First-principles data

- Ba8Mn8O23 (Amm2): r²SCAN+U shifted to the HSE06 gap static refractive index n(0) 2.22, ε_inf 4.92, real part of the complex refractive index at 589 nm 2.33, long-wavelength birefringence 0.172, birefringence at 589 nm 0.220, reciprocal dispersive power 13
- Li7Ba2CuN4 (Imm2): hybrid DFT (HSE06) theoretical min. direct gap 1.40 eV, theoretical Eg^SOC 1.33 eV
- SrSn2Sb2 (R-3m): r²SCAN+rVV10 E_form -0.5 eV/atom
- Ca3Cu2Ge4 (C2/m): DFT (r2SCAN) unscreened Drude ħω_p 3.64 eV, minimum Drude plasma frequency over polarization directions 2.25 eV, lowest plasmon frequency 13.74 eV, solar absorptance of an opaque sample 55 %, visible light transmission (VLT) through a 10 nm film 32 %, spectral extent of optical hyperbolicity 0.00 eV